Calculated properties

Interstitial N in β-Si3N4 (P63/m) (charge +2, spin 1/2, about Cs symmetry) was studied in DD-PBE0 on HSE06 geometries, where its total net spin on nitrogen atoms equals 0.93 electrons and its total net spin on silicon atoms equals 0.07 electrons.
The complex formed by O-site N and a missing Zn atom (N_O–v_Zn) in B4 zinc oxide (defect charge 0, electron spin 1/2, point symmetry ~C1) was studied in DD-PBE0 on HSE06 geometries (remark: this charge is never the stable one), where its total net spin on nitrogen atoms equals 0.70 electrons, its total net spin on oxygen atoms equals 0.26 electrons and its total net spin on zinc atoms equals 0.04 electrons.